[r2SCAN+rVV10] triclinic C18H14ClP in P-1: P-site V_zz = -12.8 ×10²¹ V/m², quadrupole asymmetry parameter for phosphorus = 0.08, Cl-site V_zz = 34.1 ×10²¹ V/m², quadrupole asymmetry parameter for chlorine = 0.12, Cl quadrupolar coupling constant C_Q (absolute value) = 67.3 MHz, highest Cl NQR frequency = 33.7 MHz
[r²SCAN] BaSr2Pt in Cc: Ba-site V_zz = -7.56 ×10²¹ V/m², quadrupole asymmetry parameter for barium = 0.35, Ba quadrupolar coupling constant C_Q (absolute value) = 43.1 MHz, highest Ba NQR frequency = 22.0 MHz
[r2SCAN+rVV10] orthorhombic Tl2SnTeS5 in Cmc21: Sn-site V_zz = -10.6 ×10²¹ V/m², quadrupole asymmetry parameter for tin = 0.33, Te-site V_zz = -22.8 ×10²¹ V/m², quadrupole asymmetry parameter for tellurium = 0.19
[r2SCAN+U] KPuO3 in Pm-3m: K-site V_zz = 0.00 ×10²¹ V/m², Pu-site V_zz = 0.00 ×10²¹ V/m², O-site V_zz = 5.29 ×10²¹ V/m², quadrupole asymmetry parameter for oxygen = 0.00, O quadrupolar coupling constant C_Q (absolute value) = 3.27 MHz, highest O NQR frequency = 0.982 MHz
[r²SCAN] hexagonal CrFeIr6 in P-6m2: Fe-site V_zz = 1.19 ×10²¹ V/m², quadrupole asymmetry parameter for iron = 0.56
[r²SCAN] cubic K2EuIO6 in Fm-3m: K-site V_zz = 0.017 ×10²¹ V/m², quadrupole asymmetry parameter for potassium = 0.00, K quadrupolar coupling constant C_Q (absolute value) = 0.025 MHz, highest K NQR frequency = 0.012 MHz, I-site V_zz = -0.166 ×10²¹ V/m², quadrupole asymmetry parameter for iodine = 0.00
[r2SCAN+rVV10] orthorhombic CsKEu2I6 in Amm2: Cs-site V_zz = 5.75 ×10²¹ V/m², quadrupole asymmetry parameter for cesium = 0.80, Cs quadrupolar coupling constant C_Q (absolute value) = 0.477 MHz, highest Cs NQR frequency = 0.095 MHz, K-site V_zz = 0.85 ×10²¹ V/m², quadrupole asymmetry parameter for potassium = 0.05
[r2SCAN+rVV10] monoclinic C13H8BrNOS in P21: O-site V_zz = 15.8 ×10²¹ V/m², quadrupole asymmetry parameter for oxygen = 0.48, O quadrupolar coupling constant C_Q (absolute value) = 9.76 MHz, highest O NQR frequency = 2.81 MHz, N-site V_zz = -7.15 ×10²¹ V/m², quadrupole asymmetry parameter for nitrogen = 0.53
[r²SCAN] CuWO3F2 in P21/m: F-site V_zz = 10.0 ×10²¹ V/m², quadrupole asymmetry parameter for fluorine = 0.66
[r²SCAN] orthorhombic YScRh2Ga4 in Amm2: Y-site V_zz = -5.66 ×10²¹ V/m², quadrupole asymmetry parameter for yttrium = 0.82, Sc-site V_zz = -2.78 ×10²¹ V/m², quadrupole asymmetry parameter for scandium = 0.76, Sc quadrupolar coupling constant C_Q (absolute value) = 14.8 MHz, highest Sc NQR frequency = 2.97 MHz
[r²SCAN] Ru4Ga3Sn in P4/mmm: Ru-site V_zz = -0.41 ×10²¹ V/m², quadrupole asymmetry parameter for ruthenium = 0.01, Ru quadrupolar coupling constant C_Q (absolute value) = 4.59 MHz, highest Ru NQR frequency = 1.38 MHz, Sn-site V_zz = 0.27 ×10²¹ V/m², quadrupole asymmetry parameter for tin = 0.00
[r²SCAN] hexagonal EuC6 in P63/mmc: Eu-site V_zz = -19.2 ×10²¹ V/m², quadrupole asymmetry parameter for europium = 0.00, Eu quadrupolar coupling constant C_Q (absolute value) = 420 MHz, highest Eu NQR frequency = 126 MHz, C-site V_zz = 0.69 ×10²¹ V/m², quadrupole asymmetry parameter for carbon = 0.05
[r²SCAN] Ti5MnRu6 in Immm: Mn-site V_zz = -0.09 ×10²¹ V/m², quadrupole asymmetry parameter for manganese = 0.51, Mn quadrupolar coupling constant C_Q (absolute value) = 0.732 MHz, highest Mn NQR frequency = 0.210 MHz
[r²SCAN] tetragonal NiAu2Zn4 in I4/mmm: Ni-site V_zz = -0.32 ×10²¹ V/m², quadrupole asymmetry parameter for nickel = 0.00, Ni quadrupolar coupling constant C_Q (absolute value) = 1.26 MHz, highest Ni NQR frequency = 0.629 MHz, Zn-site V_zz = 5.50 ×10²¹ V/m², quadrupole asymmetry parameter for zinc = 0.35
[r²SCAN] SrRuO3 in I4/mcm: Sr-site V_zz = -4.66 ×10²¹ V/m², quadrupole asymmetry parameter for strontium = 0.00, Sr quadrupolar coupling constant C_Q (absolute value) = 34.4 MHz, highest Sr NQR frequency = 5.73 MHz, Ru-site V_zz = 1.14 ×10²¹ V/m², quadrupole asymmetry parameter for ruthenium = 0.00
[r2SCAN+rVV10] tetragonal KGdTe4 in P4/nbm: K-site V_zz = -0.35 ×10²¹ V/m², quadrupole asymmetry parameter for potassium = 0.01, K quadrupolar coupling constant C_Q (absolute value) = 0.517 MHz, highest K NQR frequency = 0.258 MHz, Gd-site V_zz = 3.29 ×10²¹ V/m², quadrupole asymmetry parameter for gadolinium = 0.00
[r2SCAN+rVV10] Pb7SBr12 in R-3: S-site V_zz = 0.37 ×10²¹ V/m², quadrupole asymmetry parameter for sulfur = 0.00, S quadrupolar coupling constant C_Q (absolute value) = 0.614 MHz, highest S NQR frequency = 0.307 MHz
[r²SCAN] tetragonal Au2AgAl in I4/mmm: Al-site V_zz = 0.18 ×10²¹ V/m², quadrupole asymmetry parameter for aluminum = 0.01, Al quadrupolar coupling constant C_Q (absolute value) = 0.626 MHz, highest Al NQR frequency = 0.188 MHz
[r²SCAN] Y2CuSi3 in P6/mmm: Cu-site V_zz = -1.53 ×10²¹ V/m², quadrupole asymmetry parameter for copper = 0.00, Cu quadrupolar coupling constant C_Q (absolute value) = 8.14 MHz, highest Cu NQR frequency = 4.07 MHz, Si-site V_zz = 1.81 ×10²¹ V/m², quadrupole asymmetry parameter for silicon = 0.19
[r²SCAN] tetragonal NaAgPbF6 in P42nm: Pb-site V_zz = 7.55 ×10²¹ V/m², quadrupole asymmetry parameter for lead = 0.70
[r2SCAN+U] cubic Rb4Cu3HgF12 in Im-3m: Rb-site V_zz = 4.21 ×10²¹ V/m², quadrupole asymmetry parameter for rubidium = 0.00, Rb quadrupolar coupling constant C_Q (absolute value) = 13.6 MHz, highest Rb NQR frequency = 6.80 MHz, Cu-site V_zz = 31.5 ×10²¹ V/m², quadrupole asymmetry parameter for copper = 0.00
[r²SCAN] hexagonal YRh6Ge4 in P-6m2: Y-site V_zz = -4.14 ×10²¹ V/m², quadrupole asymmetry parameter for yttrium = 0.00
[r2SCAN+rVV10] Y4Te2SeS4 in C2/m: Y-site V_zz = 2.13 ×10²¹ V/m², quadrupole asymmetry parameter for yttrium = 0.43, Te-site V_zz = 75.6 ×10²¹ V/m², quadrupole asymmetry parameter for tellurium = 0.08, Se-site V_zz = -2.62 ×10²¹ V/m², quadrupole asymmetry parameter for selenium = 0.79
[r²SCAN] monoclinic Mg8Pd2Bi in C2/m: Pd-site V_zz = -2.40 ×10²¹ V/m², quadrupole asymmetry parameter for palladium = 0.07, Pd quadrupolar coupling constant C_Q (absolute value) = 38.3 MHz, highest Pd NQR frequency = 11.5 MHz, Bi-site V_zz = -18.1 ×10²¹ V/m², quadrupole asymmetry parameter for bismuth = 0.64
[r²SCAN] tetragonal RbMnRuAs2 in I-4m2: Rb-site V_zz = -4.07 ×10²¹ V/m², quadrupole asymmetry parameter for rubidium = 0.00, Rb quadrupolar coupling constant C_Q (absolute value) = 13.2 MHz, highest Rb NQR frequency = 6.58 MHz, Mn-site V_zz = 4.47 ×10²¹ V/m², quadrupole asymmetry parameter for manganese = 0.00
[r2SCAN+rVV10] monoclinic C6H7BrN2O3Pb in P21/c: Pb-site V_zz = 7.64 ×10²¹ V/m², quadrupole asymmetry parameter for lead = 0.98, Br-site V_zz = 10.9 ×10²¹ V/m², quadrupole asymmetry parameter for bromine = 0.16, Br quadrupolar coupling constant C_Q (absolute value) = 81.1 MHz, highest Br NQR frequency = 40.7 MHz
[r2SCAN+U+rVV10] Tl2MnI2Br4 in C2/m: I-site V_zz = 64.8 ×10²¹ V/m², quadrupole asymmetry parameter for iodine = 0.02, I quadrupolar coupling constant C_Q (absolute value) = 1077 MHz, highest I NQR frequency = 323 MHz, Br-site V_zz = 29.4 ×10²¹ V/m², quadrupole asymmetry parameter for bromine = 0.01
[r²SCAN] hexagonal Hf6CrAs2 in P-62m: Cr-site V_zz = 5.09 ×10²¹ V/m², quadrupole asymmetry parameter for chromium = 0.00, Cr quadrupolar coupling constant C_Q (absolute value) = 18.4 MHz, highest Cr NQR frequency = 9.22 MHz, As-site V_zz = -1.23 ×10²¹ V/m², quadrupole asymmetry parameter for arsenic = 0.14
[r2SCAN+U] orthorhombic Ti2SnTaO8 in Cmmm: Ta-site V_zz = 15.3 ×10²¹ V/m², quadrupole asymmetry parameter for tantalum = 0.15, Ta quadrupolar coupling constant C_Q (absolute value) = 1171 MHz, highest Ta NQR frequency = 250 MHz
[r²SCAN] monoclinic In7Sn4Bi in C2/m: Bi-site V_zz = -20.1 ×10²¹ V/m², quadrupole asymmetry parameter for bismuth = 0.30, Bi quadrupolar coupling constant C_Q (absolute value) = 205 MHz, highest Bi NQR frequency = 34.0 MHz
[r²SCAN] monoclinic CaGaGe3 in P21/m: Ca-site V_zz = -1.70 ×10²¹ V/m², quadrupole asymmetry parameter for calcium = 0.77, Ca quadrupolar coupling constant C_Q (absolute value) = 1.68 MHz, highest Ca NQR frequency = 0.338 MHz, Ga-site V_zz = -1.51 ×10²¹ V/m², quadrupole asymmetry parameter for gallium = 0.20
[r2SCAN+rVV10] hexagonal YHCl2 in P63/mmc: Cl-site V_zz = 0.58 ×10²¹ V/m², quadrupole asymmetry parameter for chlorine = 0.00, Cl quadrupolar coupling constant C_Q (absolute value) = 1.14 MHz, highest Cl NQR frequency = 0.568 MHz